Calculated properties

| formula | space group | system | theory | net moment [μB per atom] |
|---|---|---|---|---|
| Fe9Ge | C2/m | - | HSE | 2.55 |
| NiSiO3 (nickel metasilicate) | R-3 | uniaxial strain ε = -2.25% along [0001] | SCAN | 0.40 |
| TiCo2Al2 | I4/mmm | - | r2SCAN-L | 0.55 |
| MnReIr10 | C2/m | - | revTPSS | 0.19 |
| FePtNi2 | P4/mmm | - | r2SCAN+SOC | 1.30 |
| Pd4Ni | I4/mmm | +2% uniaxial strain along [110], other dimensions held | DFT-LDA | 0.38 |
| FePdPt2 | P4/mmm | uniaxial strain ε = +0.75% along [110] | DFT-LDA | 1.04 |
| BaCu3O4 | Cmmm | (010) plane strained biaxially by +1% | GGA-PBEsol | 0.06 |